Calculated properties

orthorhombic lanthanum copper oxide LaCuO3 (Ama2, orthorhombic), at a temperature of 600 K; r2SCAN meta-GGA; median mean free path Λ of thermal energy carriers 34 nm; median phonon group velocity (heat-carrying modes) 2.8 km s⁻¹; median heat-carrier lifetime 10 ps
BiNiO3 (R3); r2SCAN+U; average Bi vibrational frequency ω_av 125 cm⁻¹; average Ni vibrational frequency ω_av 217 cm⁻¹; average O vibrational frequency ω_av 385 cm⁻¹
cubic ordered AlSb0.125As0.875 (F-43m, cubic); r2SCAN meta-GGA; powder SHG coefficient 25.5 pm/V; max. d_SHG (all polarizations parallel) 34.8 pm/V; RI 2.921; Miller coefficient 0.060 pm/V
triclinic yttrium vanadium selenide YVSe4 (P-1, triclinic), at a temperature of 600 K; r2SCAN+rVV10; median mean free path Λ of thermal energy carriers 18 nm; median phonon group velocity (heat-carrying modes) 1.5 km s⁻¹; median heat-carrier lifetime 10 ps
Tb2S3 (Pnma); r2SCAN meta-GGA; E_f -2.40 eV per atom
Co3GaAl3 (R-3m); r2SCAN meta-GGA; E_f -0.35 eV per atom
FeSbS (P21/c), at 300 K; r2SCAN meta-GGA; frequency ω at which the normalized cumulative κ_L reaches 50% 64 cm⁻¹; frequency ω at which the normalized cumulative κ_L reaches 90% 132 cm⁻¹
TiCu2P2 (P-3m1); r2SCAN meta-GGA; a-axis resistivity at 300 K 38 μΩ cm; electrical resistivity along the c axis at 300 K 20 μΩ cm
tetragonal zirconium tantalum nitride ZrTa2N (P4/nmm, tetragonal); r2SCAN meta-GGA (remark: without LO-TO splitting); ω_max(Γ) 551 cm⁻¹
InGaO3 (R-3), holes; HSE06 + spin-orbit coupling; thermopower at 300 K for a doping level of 1e+18 cm⁻³ 766 μV/K; thermopower at 300 K for a doping level of 1e+19 cm⁻³ 568 μV/K; thermopower at 300 K for a doping level of 1e+20 cm⁻³ 370 μV/K; thermopower at 300 K for a doping level of 1e+21 cm⁻³ 177 μV/K
La5Mo4O16 (P1); r2SCAN+U; average La vibrational frequency ω_av 122 cm⁻¹; average Mo vibrational frequency ω_av 253 cm⁻¹; average O vibrational frequency ω_av 404 cm⁻¹
Sr3Cu3(PO4)4 (P21/c), Cu 2p3/2 core level; HSE06 hybrid DFT; binding energy relative to the valence band maximum 929.00 eV
orthorhombic BaAuSeF (Cmme, orthorhombic); r2SCAN + spin-orbit coupling; ratio of a-axis electrical conductivity to relaxation time at 900 K without doping 9.7e-05 ×10¹⁸ per Ω m s; undoped electrical conductivity over relaxation time along the b axis at 900 K 0.00013 ×10¹⁸ per Ω m s; σ_c/τ (undoped, 900 K) 1.7e-05 ×10¹⁸ per Ω m s
triclinic NaPTeO5 (P-1, triclinic); r2SCAN meta-GGA; high-frequency dielectric constant 3.26; ionic contribution to the dielectric constant 8.41; RI 1.80; n_max − n_min 0.264; below-bandgap Fresnel reflectance 0.082; electronic polarizability 10.9 Å³ per formula unit
Na5Tb4Si4O16F (I-4); r2SCAN meta-GGA; stiffness matrix element C11 182 GPa; stiffness matrix element C12 86.3 GPa; stiffness matrix element C13 76.4 GPa; stiffness matrix element C33 216 GPa; stiffness matrix element C44 55.8 GPa; stiffness matrix element C66 48.6 GPa
BaAg2SnF8 (P2/m); HSE06 hybrid DFT; high-frequency dielectric constant 2.37; RI 1.54; n_max − n_min 0.024; below-bandgap Fresnel reflectance 0.045; electronic polarizability 14.4 Å³ per formula unit
monoclinic yttrium copper magnesium selenide YCuMgSe3 (P21/m, monoclinic); HSE06 + spin-orbit coupling; 900 K intrinsic carrier concentration 5.4e+15 cm^-3
orthorhombic K4ZnBi2 intermetallic (C2221, orthorhombic); r2SCAN+rVV10 and r2SCAN; most intense Raman peak 78 cm⁻¹; Raman peak area percent (strongest line) 49; Raman scattering efficiency of the most intense mode 4300 ×10⁻⁹ per cm per sr; total Raman scattering efficiency S 8700 ×10⁻⁹ per cm per sr; average electronic contribution to the dielectric constant 6.43
InAsSe (Pnma), at 300 K; r2SCAN+rVV10; median speed of the phonons responsible for heat conduction along the easiest heat-flow direction 1.6 km s⁻¹; median τ of heat-carrying phonons along the κ_max direction 22 ps
monoclinic ordered SnTe0.2Se0.8 (C2/m, monoclinic), n-type carriers; HSE06 + spin-orbit coupling; thermopower at 300 K for a doping level of 1e+18 cm⁻³ -259 μV/K; thermopower at 300 K for a doping level of 1e+19 cm⁻³ -243 μV/K; thermopower at 300 K for a doping level of 1e+20 cm⁻³ -84 μV/K; thermopower at 300 K for a doping level of 1e+21 cm⁻³ -28 μV/K
trigonal BiInTeO6 (P-31c, trigonal); r2SCAN meta-GGA (remark: without LO-TO splitting); ω_max(Γ) 689 cm⁻¹
monoclinic Cu2InAlSe2S2 (C2, monoclinic); r2SCAN meta-GGA (remark: signs depend on the cell's orientation); electro-optic coefficient r22 -0.80 pm/V; electro-optic coefficient r12 0.79 pm/V
trigonal AgAsSeO6 (P312, trigonal); r2SCAN meta-GGA; mean Ag on-site force constant 47 N/m; mean As on-site force constant 563 N/m; mean Se on-site force constant 656 N/m; mean O on-site force constant 261 N/m
hexagonal Li8GeO6 (P63cm, hexagonal), at a temperature of 600 K; r2SCAN meta-GGA; intragrain lattice thermal conductivity along a for a grain size of 100 nm 3.4 W/m·K; phonon thermal conductivity in the b direction inside one 100 nm grain 3.4 W/m·K; lattice thermal conductivity along the c axis within a single 100 nm grain 3.1 W/m·K
orthorhombic HfHCl3 (Ima2, orthorhombic); r2SCAN+rVV10; computed energy band gap 4.08 eV
hexagonal strontium ruthenium oxide SrRu2O6 (P63/mcm, hexagonal); r2SCAN and HSE06; wavenumber of the most intense infrared band 477 cm⁻¹; I_IR of the strongest band 9180 km/mol; total IR intensity 12472 km/mol; highest LO frequency of the IR-active modes 711 cm⁻¹
trigonal lithium potassium sulphate; r2SCAN meta-GGA; E_f -2.05 eV per atom
monoclinic Cu2SiSe3 (Cc, monoclinic); r2SCAN meta-GGA (remark: signs depend on the cell's orientation); piezoelectric strain coefficient d11 0.7 pC/N; piezoelectric strain coefficient d12 0.0 pC/N; piezoelectric strain coefficient d13 -0.7 pC/N; piezoelectric strain coefficient d15 -0.8 pC/N; piezoelectric strain coefficient d24 0.6 pC/N; piezoelectric strain coefficient d26 0.0 pC/N
LiGaRh4O8 (F-43m); r2SCAN meta-GGA; highest linear electro-optical (Pockels) coefficient 0.92 pm/V; maximum n³r 15.4 pm/V; largest n³r divided by the dielectric constant along the field 1.54 pm/V; RI 2.561
rhombohedral Sr3Sc(BO3)3 (R-3, rhombohedral), n-type carriers; r2SCAN + spin-orbit coupling (remark: The electrons are so heavy that they may hop rather than move in bands, which the calculation assumes); peak thermoelectric power factor per relaxation time at 300 K 6.0 ×10¹⁰ W/(m K² s); peak thermoelectric power factor per relaxation time at 600 K 6.2 ×10¹⁰ W/(m K² s); peak thermoelectric power factor per relaxation time at 900 K 5.3 ×10¹⁰ W/(m K² s)
erbium titanate pyrochlore; HSE06 hybrid DFT; high-frequency dielectric constant 4.87; RI 2.21; n_max − n_min 0.000; below-bandgap Fresnel reflectance 0.142; electronic polarizability 17.0 Å³ per formula unit
triclinic aluminum orthovanadate (AlVO4) (P-1, triclinic), at a temperature of 300 K; r2SCAN meta-GGA; median mean free path Λ of thermal energy carriers 70 nm; median phonon group velocity (heat-carrying modes) 3.9 km s⁻¹; median heat-carrier lifetime 16 ps